DFT results

Crystal & Symmetry & System & expt. & Functional & Remark & Result \\
\hline
rhombohedral CrPtO2 & R-3m, #166 & - & - & LDA & not the ground state & mean Fermi velocity 4.362 10⁵ m/s; largest spin moment on one atom 2.691 μB \\
hexagonal SiPd & P6_3/mmc, #194 & - & - & PBEsol & doubtful & mean Fermi velocity 7.376 10⁵ m/s \\
rhombohedral GaInNSb & R3m, #160 & +2.4% biaxial strain in (10-10), no Poisson relaxation & - & PBEsol & doubtful & mean Fermi velocity 4.164 10⁵ m/s; energy relative to the unstrained cell 11.77 meV/atom \\
hcp Sn & P63/mmc & - & - & r2SCAN & doubtful & mean Fermi velocity 12.38 10⁵ m/s \\
hexagonal MnS & P6_3/mmc, #194 & - & MnS (α, Fm-3m): ordered moment 5 μB (for Mn, low temperature, neutron diffraction) & LDA & - & mean Fermi velocity 2.619 10⁵ m/s; largest spin moment on one atom 3.635 μB \\
orthorhombic HfZrSi2 & Pmmm, #47 & constrained to the ZrTiSi2 lattice & - & PW91 & - & mean Fermi velocity 5.523 10⁵ m/s \\
L10 PdMn & - & - & PdMn (CuAuI type, P4/mmm): ordered moment 4.4 μB (for Mn, 298 K, neutron diffraction) & LDA & not the ground state & mean Fermi velocity 5.015 10⁵ m/s; spin polarisation near the Fermi level -43.22 %; largest spin moment on one atom 3.782 μB \\
InAgCu2 & P-3m1 & - & - & PBEsol & - & mean Fermi velocity 9.562 10⁵ m/s; shear modulus (Hill average) 26.36 GPa; Young's modulus (Hill average) 73.04 GPa; elastic constant C11 124.1 GPa; elastic constant C12 91.23 GPa; elastic constant C13 89.13 GPa \\
1T-NiTe2 & P-3m1, #164 & under biaxial strain of -2% in the (0001) plane & - & LDA & - & mean Fermi velocity 6.482 10⁵ m/s; energy relative to the unstrained cell 8.017 meV/atom; mean in-plane stress, positive in tension -2.941 GPa \\
hexagonal TaN & P6_3/mmc, #194 & - & - & PBEsol & doubtful & mean Fermi velocity 4.389 10⁵ m/s \\
rhombohedral ZrLaBr2 & R3m, #160 & under biaxial strain of -0.5% in the (0001) plane & - & LDA & - & mean Fermi velocity 1.091 10⁵ m/s; energy relative to the unstrained cell 0.243 meV/atom; mean in-plane stress, positive in tension -0.396 GPa \\
B2 IrAl & Pm-3m & - & - & TPSS & - & mean Fermi velocity 4.710 10⁵ m/s \\